Computed values

[r2SCAN] Sc3Hf2AlRh6 [#71], (010)-plane biaxial strain: -3.6%: longest Al bond length in the first coordination shell = 2.767 angstrom, out-of-plane strain ε⊥ for the (010) orientation = 6.501 %
[r2SCAN] RbLi5O6 [#44] (remark: doubtful): average electron effective mass = 0.98 m₀